r2SCAN predicts that CuNiO2 [I4122] (+1% biaxial strain in the (100) plane) has an atomic volume of 10.2 Å3/atom.

EAM (force field) gives CuPt₄Ni₄ [I4/mmm] ((110) biaxial strain, ε = -3%) an atomic volume of 12.2 Å3/atom.

r2SCAN predicts that RhTi₂ [I4/mmm] (pressurized to 5 GPa) has an atomic volume of 14.8 Å3/atom.

MACE-MPA-0 (machine-learned potential) predicts that Sc3HfN4 [Cmmm] (-3% uniaxial strain along [001]) has an atomic volume of 11.2 Å3/atom.

PET-OMat-S (machine-learned potential) predicts that CuV₉ [Cmmm] has an atomic volume of 13.3 Å3/atom.

optPBE-vdW gives Pd₅Re [Cmmm] ((001) biaxial strain, ε = -2.4%) an atomic volume of 14.9 Å3/atom.

r2SCAN predicts that ZnBi2O6 [C2] has an atomic volume of 13.0 Å3/atom.

PBEsol predicts that AlIrBaO₆ [P3̄1c] has an atomic volume of 14.2 Å3/atom.